According to SevenNet-0 (machine-learned potential), Co2ThH2 (P6/mmm) has a formation energy of -0.24 eV/atom.